Cu3NiCo (space group Imm2) by PET-OMat-S (machine-learned potential) → E_f 0.1 eV per atom
AlGa6P3As4 (space group Imm2) by vdW-DF2 → E_f -0.4 eV per atom
ordered Mg0.25Cd0.25Zn0.5Se0.5S0.5 (space group Cm) by DFT (PBEsol) → E_f -0.8 eV per atom
ordered In0.5Ga0.5N (space group P3m1) by DFT (LDA) → E_f -0.4 eV per atom
Fe5Co2Pd (space group I-4m2) by MACE-MPA-0 (machine-learned potential) (remark: doubtful: the cells may differ in a second way, such as a distortion that only some of them made, so their differences needn't come from the stated change) → E_f 0.0 eV per atom
ordered Mg0.5Zn0.5Se0.5Te0.5 (space group Pmm2) by DFT (PBEsol) → E_f -0.7 eV per atom
NbAl4C5 (space group I4/m) by DFT (PBEsol) → E_f 0.3 eV per atom
Mo2Ba2NO5 (space group P4/mmm) by DFT (LDA) (remark: doubtful: it includes the strain energy of another functional's geometry) → E_f -2.6 eV per atom